Simulation summary

bare InP(110), surface In atom (bonded to 3 P, and to N of the adsorbate; 0.1 Å below the adsorbate-free surface's top heavy atom) beside the adsorbed product of the step NH3 → NH2* + H* (NH3 dissociates at a bond to H), coverage 0.68 per nm² by r2SCAN ΔSCF on r2SCAN+rVV10 geometries (remark: its lab check passed, but had no case like this; its calibration, in a metal, may not carry over; the product may have lower forms) → core-level In 3d5/2 binding energy (from the vacuum level of the adsorbate-free surface, calibrated to one measured line) 448.86 eV